Within HSE06 hybrid DFT, Cs2CaI3Cl [No. 71] (remark: doubtful: it includes the strain energy of another functional's geometry) is found to have a mixing enthalpy with respect to I4/mmm Cs2CaI4 and I4/mmm Cs2CaCl4 of -14.70 meV/atom.

Within r²SCAN+D3(BJ), Cs2CaICl3 [No. 71] (remark: doubtful: the cell and its end members may not have kept one structure) is found to have a mixing enthalpy with respect to I4/mmm Cs2CaI4 and I4/mmm Cs2CaCl4 of 66.45 meV/atom.

Cs2CaI2Cl2 [No. 139] was studied in DFT (PBEsol) (remark: doubtful: the cell and its end members may not have kept one structure), where its mixing enthalpy with respect to I4/mmm Cs2CaI4 and I4/mmm Cs2CaCl4 equals 66.18 meV/atom.